Calculated properties

Crystal	Symmetry	Case	measured	Functional	Remark	Result
ordered AgTa₀.₅Nb₀.₅O₃	R3	-	-	PBEsol	-	average volume per atom 12.0 Å^3/atom
CdZnGeO₄	Imma	-	-	MACE-MPA-0 (machine-learned potential)	-	bulk modulus K 155 GPa
TlGaTe₂	I4/mcm	-3% uniaxial strain along [001]	-	MACE-MPA-0 (machine-learned potential)	-	total energy per atom referenced to zero strain 5.657 meV per atom; uniaxial normal stress (compression negative) -1.800 GPa
Ba₂CaWO₆	I4/m	-4.5% biaxial strain in the (110) plane, other dimensions held	-	vdW-DF	doubtful	CBM effective mass 0.87 m₀
WS₂	P6₃/mmc	-0.75% uniaxial strain along [1-100]	unstrained WS2 (2H, P63/mmc): band gap 1.4 eV (bulk, indirect)	HSE06@PBE	-	calculated VBM–CBM gap 1.34 eV
cubic Li₃Bi	-	-	-	PBE	-	calculated lowest direct bandgap 0.919 eV
ordered Zr₀.₅Ti₀.₅Sn	Pmn2₁	-	-	LDA	-	average DOS within approximately ±0.2 eV of the Fermi level 0.381 states/eV per atom
W₃HfS₈	P-6m2	-	-	GFN1-xTB (tight binding)	-	elastic tensor component C44 10.09 GPa
RhPtPb₄	I422	-	-	PBE	-	cell length a 6.945 Å; lattice parameter c 5.898 Å; crystallographic density Dx 13.16 g/cm3; mean nearest-neighbour distance 2.976 Å; shortest bond length from Pb to its first coordination sphere 2.989 Å; longest Pb–X distance (X = first-shell neighbor) 3.717 Å
ordered Hg₀.₅Zn₀.₅S	P3m1	-1.2% biaxial strain in the (0001) plane	-	Stillinger-Weber (force field)	without LO-TO splitting	highest optical phonon frequency at Γ 453 cm^-1
ordered Zr₀.₅Ti₀.₅CoSb	P-4m2	-	-	PET-OMat-S+D3(BJ) (machine-learned potential)	-	GH 82.19 GPa; Hill-averaged Young's modulus 207.8 GPa; elastic tensor component C11 254.9 GPa; elastic tensor component C12 111.3 GPa; elastic tensor component C13 75.15 GPa; elastic tensor component C33 288.4 GPa
CdInAlO4	R3m	-1% uniaxial strain along [0001]	-	PBE	-	average volume per atom 12.7 Å^3/atom
RuFe₄	Fmmm	-	-	vdW-DF-cx	doubtful: it includes the strain energy of another functional's geometry	ΔEf 0.13 eV per atom
LaSr₂NbO₆	P4/mmm	-	-	PBE	-	average volume per atom 16.4 Å^3/atom
Cs₃Cl₂Br	P-3m1	-	-	GW (G0W0@PBE)	-	calculated lowest direct bandgap 7.133 eV
Ba₃HfSn₂O₉	P4/mmm	-2% biaxial strain in the (001) plane	-	r2SCAN	-	cell length a 4.068 Å; lattice parameter c 12.55 Å; crystallographic density Dx 7.768 g/cm3; mean nearest-neighbour distance 2.213 Å; shortest bond length from Ba to its first coordination sphere 2.876 Å; longest Ba–X distance (X = first-shell neighbor) 2.930 Å